Computed values

## (0001) surface of ruthenium with every fcc hollow occupied by one hydrogen atom, surface Ru atom (bonded to 2 H and 9 Ru, and to O of the adsorbate; 0.1 Å above the adsorbate-free surface's top heavy atom; one of 3 alike) beside reacted O3 (split into H2O2 (with H2 from the slab, on Ru) and O (on Ru)), θ = 0.99 nm⁻²
r2SCAN+rVV10 results
remark: other products may be lower
d_min(Ru–H): 1.86 Å
longest Ru–H bond length: 1.87 Å
lower end of the Ru–Ru bond-length range: 2.58 Å
Ru-Ru bond length (max): 2.76 Å
surface–adsorbate Ru–O bond length: 2.05 Å